According to a collision-limit estimate on PBE0-D3(BJ), the gas-phase reaction HfH(OMe)3 → Hf(OMe)3 + H (remark: not checked against measurements) has a log10 of an upper bound on the high-pressure rate constant in s⁻¹ (200 °C) of -16.9, a log10 of an upper bound on the high-pressure rate constant in s⁻¹ (300 °C) of -10.8 and a log10 of an upper bound on the high-pressure rate constant in s⁻¹ (400 °C) of -6.4.
At the a collision-limit estimate on ωB97M-V//PBE0-D3(BJ) level, the gas-phase reaction GaBr3(AsH3) → GaBr3 + AsH3 (remark: not checked against measurements; at the collision or kT/h limit) shows a log10 of an upper bound on the high-pressure rate constant in s⁻¹ (300 °C) of 13.1 and a log10 of an upper bound on the high-pressure rate constant in s⁻¹ (400 °C) of 13.1.
According to a collision-limit estimate on CCSD(T)//PBE0-D3(BJ), the gas-phase reaction Hf(iPr)(OMe)3 → Hf(OMe)3 + iPr (remark: not checked against measurements) has a log10 of an upper bound on the high-pressure rate constant in s⁻¹ (200 °C) of -10.0, a log10 of an upper bound on the high-pressure rate constant in s⁻¹ (300 °C) of -4.5 and a log10 of an upper bound on the high-pressure rate constant in s⁻¹ (400 °C) of -0.7.
According to a collision-limit estimate on PBE0-D3(BJ), the gas-phase reaction Mg(iBu)2 → Mg(iBu) + iBu (remark: not checked against measurements) has a log10 of an upper bound on the high-pressure rate constant in s⁻¹ (200 °C) of -5.3, a log10 of an upper bound on the high-pressure rate constant in s⁻¹ (300 °C) of -0.8 and a log10 of an upper bound on the high-pressure rate constant in s⁻¹ (400 °C) of 2.4.
According to a collision-limit estimate on ωB97M(2)//PBE0-D3(BJ), the gas-phase reaction [GaMe2(NEtMe)]2 → 2 GaMe2(NEtMe) (remark: not checked against measurements) has a log10 of an upper bound on the high-pressure rate constant in s⁻¹ (200 °C) of 0.6, a log10 of an upper bound on the high-pressure rate constant in s⁻¹ (300 °C) of 4.1 and a log10 of an upper bound on the high-pressure rate constant in s⁻¹ (400 °C) of 6.5.
At the a collision-limit estimate on CCSD(T)//PBE0-D3(BJ) level, the gas-phase reaction MoF(OH)4 → MoF(OH)3 + OH (remark: not checked against measurements) shows a log10 of an upper bound on the high-pressure rate constant in s⁻¹ (200 °C) of -19.4, a log10 of an upper bound on the high-pressure rate constant in s⁻¹ (300 °C) of -12.9 and a log10 of an upper bound on the high-pressure rate constant in s⁻¹ (400 °C) of -8.3.
According to a collision-limit estimate on ωB97M(2)//PBE0-D3(BJ), the gas-phase reaction MgEt2 → MgEt + Et (remark: not checked against measurements) has a log10 of an upper bound on the high-pressure rate constant in s⁻¹ (200 °C) of -6.6, a log10 of an upper bound on the high-pressure rate constant in s⁻¹ (300 °C) of -2.1 and a log10 of an upper bound on the high-pressure rate constant in s⁻¹ (400 °C) of 1.1.
At the a collision-limit estimate on ωB97M(2)//PBE0-D3(BJ) level, the gas-phase reaction IrF → Ir + F (remark: not checked against measurements; spin-orbit coupling is treated only roughly) shows a log10 of an upper bound on the high-pressure rate constant in s⁻¹ (200 °C) of -25.9, a log10 of an upper bound on the high-pressure rate constant in s⁻¹ (300 °C) of -18.7 and a log10 of an upper bound on the high-pressure rate constant in s⁻¹ (400 °C) of -13.6.
According to a collision-limit estimate on PBE0-D3(BJ), the gas-phase reaction SiH2(NMe2)2 → SiH(NMe2)2 + H (remark: not checked against measurements) has a log10 of an upper bound on the high-pressure rate constant in s⁻¹ (200 °C) of -23.1, a log10 of an upper bound on the high-pressure rate constant in s⁻¹ (300 °C) of -16.1 and a log10 of an upper bound on the high-pressure rate constant in s⁻¹ (400 °C) of -11.1.
At the a collision-limit estimate on CCSD(T)//PBE0-D3(BJ) level, the gas-phase reaction InH2Br → InHBr + H (remark: not checked against measurements) shows a log10 of an upper bound on the high-pressure rate constant in s⁻¹ (200 °C) of -15.0, a log10 of an upper bound on the high-pressure rate constant in s⁻¹ (300 °C) of -9.5 and a log10 of an upper bound on the high-pressure rate constant in s⁻¹ (400 °C) of -5.6.
According to a collision-limit estimate on CCSD(T)//PBE0-D3(BJ), the gas-phase reaction MgCp(iPr) → MgCp + iPr (remark: not checked against measurements) has a log10 of an upper bound on the high-pressure rate constant in s⁻¹ (200 °C) of -6.3, a log10 of an upper bound on the high-pressure rate constant in s⁻¹ (300 °C) of -2.0 and a log10 of an upper bound on the high-pressure rate constant in s⁻¹ (400 °C) of 1.0.
According to a collision-limit estimate on r2SCAN-D4//PBE0-D3(BJ), the gas-phase reaction Si(NMe2)3(NiPr2) → Si(NMe2)3 + NiPr2 (remark: not checked against measurements) has a log10 of an upper bound on the high-pressure rate constant in s⁻¹ (200 °C) of -16.1, a log10 of an upper bound on the high-pressure rate constant in s⁻¹ (300 °C) of -9.5 and a log10 of an upper bound on the high-pressure rate constant in s⁻¹ (400 °C) of -4.9.
At the a collision-limit estimate on PBE0-D3(BJ) level, the gas-phase reaction MgCl(NEtMe) → MgCl + NEtMe (remark: not checked against measurements) shows a log10 of an upper bound on the high-pressure rate constant in s⁻¹ (200 °C) of -11.1, a log10 of an upper bound on the high-pressure rate constant in s⁻¹ (300 °C) of -6.0 and a log10 of an upper bound on the high-pressure rate constant in s⁻¹ (400 °C) of -2.4.
At the a collision-limit estimate on ωB97M-V//PBE0-D3(BJ) level, the gas-phase reaction MoCl3(OiPr)2 → MoCl2(OiPr)2 + Cl (remark: not checked against measurements) shows a log10 of an upper bound on the high-pressure rate constant in s⁻¹ (200 °C) of -11.4, a log10 of an upper bound on the high-pressure rate constant in s⁻¹ (300 °C) of -6.4 and a log10 of an upper bound on the high-pressure rate constant in s⁻¹ (400 °C) of -2.9.
At the a collision-limit estimate on CCSD(T)//PBE0-D3(BJ) level, the gas-phase reaction NHCl2 → NCl2 + H (remark: not checked against measurements) shows a log10 of an upper bound on the high-pressure rate constant in s⁻¹ (200 °C) of -20.5, a log10 of an upper bound on the high-pressure rate constant in s⁻¹ (300 °C) of -14.0 and a log10 of an upper bound on the high-pressure rate constant in s⁻¹ (400 °C) of -9.4.
At the a collision-limit estimate on r2SCAN-D4//PBE0-D3(BJ) level, the gas-phase reaction InMe2(acac) → InMe(acac) + Me (acac: acetylacetonato) (remark: not checked against measurements) shows a log10 of an upper bound on the high-pressure rate constant in s⁻¹ (200 °C) of -9.1, a log10 of an upper bound on the high-pressure rate constant in s⁻¹ (300 °C) of -4.2 and a log10 of an upper bound on the high-pressure rate constant in s⁻¹ (400 °C) of -0.9.
At the a collision-limit estimate on r2SCAN-D4//PBE0-D3(BJ) level, the gas-phase reaction GeH3(tBu) → GeH3 + tBu (remark: not checked against measurements) shows a log10 of an upper bound on the high-pressure rate constant in s⁻¹ (200 °C) of -8.8, a log10 of an upper bound on the high-pressure rate constant in s⁻¹ (300 °C) of -3.9 and a log10 of an upper bound on the high-pressure rate constant in s⁻¹ (400 °C) of -0.5.
At the a collision-limit estimate on ωB97M(2)//PBE0-D3(BJ) level, the gas-phase reaction Te(SH)2 → Te(SH) + SH (remark: not checked against measurements) shows a log10 of an upper bound on the high-pressure rate constant in s⁻¹ (200 °C) of -6.6, a log10 of an upper bound on the high-pressure rate constant in s⁻¹ (300 °C) of -2.4 and a log10 of an upper bound on the high-pressure rate constant in s⁻¹ (400 °C) of 0.5.
According to a collision-limit estimate on r2SCAN-D4//PBE0-D3(BJ), the gas-phase reaction [Sc(SiMe3)3]2 → 2 Sc(SiMe3)3 (remark: not checked against measurements) has a log10 of an upper bound on the high-pressure rate constant in s⁻¹ (200 °C) of -15.9, a log10 of an upper bound on the high-pressure rate constant in s⁻¹ (300 °C) of -9.3 and a log10 of an upper bound on the high-pressure rate constant in s⁻¹ (400 °C) of -4.7.
At the a collision-limit estimate on PBE0-D3(BJ) level, the gas-phase reaction [Sc(tBu)3]2 → 2 Sc(tBu)3 (remark: not checked against measurements; the functionals disagree widely; a species has a lower, rearranged form) shows a log10 of an upper bound on the high-pressure rate constant in s⁻¹ (200 °C) of 10.3 and a log10 of an upper bound on the high-pressure rate constant in s⁻¹ (300 °C) of 12.3.
According to a collision-limit estimate on PBE0-D3(BJ), the gas-phase reaction Pb(NMe2)3 → Pb(NMe2)2 + NMe2 (remark: not checked against measurements) has a log10 of an upper bound on the high-pressure rate constant in s⁻¹ (200 °C) of 12.2.
According to a collision-limit estimate on ωB97M(2)//PBE0-D3(BJ), the gas-phase reaction SnCl(NMe2)3 → SnCl(NMe2)2 + NMe2 (remark: not checked against measurements) has a log10 of an upper bound on the high-pressure rate constant in s⁻¹ (200 °C) of -6.0, a log10 of an upper bound on the high-pressure rate constant in s⁻¹ (300 °C) of -1.3 and a log10 of an upper bound on the high-pressure rate constant in s⁻¹ (400 °C) of 2.0.
According to a collision-limit estimate on ωB97M(2)//PBE0-D3(BJ), the gas-phase reaction Pd(MeCp)2 → Pd(MeCp) + MeCp (remark: not checked against measurements; a ground state's spin is unsure) has a log10 of an upper bound on the high-pressure rate constant in s⁻¹ (200 °C) of -8.1, a log10 of an upper bound on the high-pressure rate constant in s⁻¹ (300 °C) of -3.1 and a log10 of an upper bound on the high-pressure rate constant in s⁻¹ (400 °C) of 0.4.
According to a collision-limit estimate on PBE0-D3(BJ), the gas-phase reaction GaF2Cl → GaFCl + F (remark: not checked against measurements) has a log10 of an upper bound on the high-pressure rate constant in s⁻¹ (200 °C) of -36.2, a log10 of an upper bound on the high-pressure rate constant in s⁻¹ (300 °C) of -26.9 and a log10 of an upper bound on the high-pressure rate constant in s⁻¹ (400 °C) of -20.3.